Calculated properties

At the DFT-r2SCAN level, tetragonal Ga7NP6 [#119] shows a calculated min. direct gap of 1.239 eV.
According to DFT-HSE06, trigonal Al2GaSc3N6 [#164] (at the lattice parameters of Sc3InAl2N6) has a calculated min. direct gap of 3.213 eV.
According to DFT-HSE06, orthorhombic Lu2S2Te [#71] has a calculated min. direct gap of 2.950 eV.
At the DFT (LDA) level, 15R-zinc sulfide (uniaxial [1-100] strain of -4.5%, laterally clamped) shows a calculated min. direct gap of 2.491 eV. Measurements on unstrained ZnS (sphalerite, F-43m) find a band gap of 3.6 eV (at Γ).